DFT results

GW (G0W0@PBE) gives TiCaO₃ in No. 99 a calculated smallest direct gap of 4.694 eV. As measured, TiCaO3 (orthorhombic perovskite, Pnma) has a smallest direct gap of 3.5 eV (Gamma-Gamma, approximate).
r2SCAN+rVV10 predicts that Hf₂SrBaO₆ in No. 38 has a calculated band gap of 4.25 eV.
SevenNet-l3i5 (machine-learned potential) gives AlAgPtIr in No. 99 an elastic constant C44 of 37.28 GPa, a Poisson's ratio (Hill average) of 0.379, a longitudinal speed of sound in a polycrystal of 3.989 km/s, a transverse speed of sound in a polycrystal of 1.759 km/s and an elastic Debye temperature of 237.1 K.
LAK predicts that a 2D form of BiSnSbSe₄ (remark: doubtful) has an electron affinity of 4.81 eV.
GGA-PBE predicts that a 2D form of Zr₂S₂SeTe (+6% biaxial strain in its plane) (remark: doubtful) has an ionization potential of 5.56 eV.
GGA-PBE predicts that HfZr2TiO8 in P-42m (remark: doubtful) has an electron effective mass of 1.97 m_e.
GGA-PBE predicts that SnTi₂Ba₃O₉ in No. 123 (+2.4% biaxial strain in the (100) plane) has an electron effective mass of 0.48 m_e.
GGA-PBE gives SnGeSeTe in R3m (+2% uniaxial strain along [0001]) a lattice constant a of 4.230 Å, a lattice constant c of 22.24 Å, a density of 5.752 g/cm³, a mean distance to the nearest neighbour of 2.859 Å, a shortest distance from Sn to its first shell of neighbours of 2.856 Å and a longest distance from Sn to its first shell of neighbours of 2.856 Å.
SCAN predicts that NaH in Fm-3m (+1% biaxial strain in the (001) plane) has an energy relative to the unstrained cell of 0.331 meV/atom and a mean in-plane stress, positive in tension of 0.537 GPa.
GGA-PBEsol gives GaInAsSb in No. 6 (-3% biaxial strain in the (010) plane) a longest distance from As to its first shell of neighbours of 2.630 Å and a strain normal to the (010) plane of 2.430 %.
GGA-PBEsol predicts that SnGe₃ in No. 115 (-1% uniaxial strain along [110]) has a volume of 25.5 Å³/atom.
MACE-MPA-0 (machine-learned potential) gives AlGa₇Sb₃As₅ in No. 8 a lowest optical phonon at the zone centre (negative if imaginary) of 47.48 cm⁻¹.